Computed values

Crystal; Symmetry; Method; d_min(Te–first shell) [Å]; d_max from Te to its first coordination shell [Å]
Hf2S2SeTe; Cm; r²SCAN+D3(BJ); 2.847; 2.855
PtVTe4; P2/m; PBE+D3(BJ); 2.679; 2.744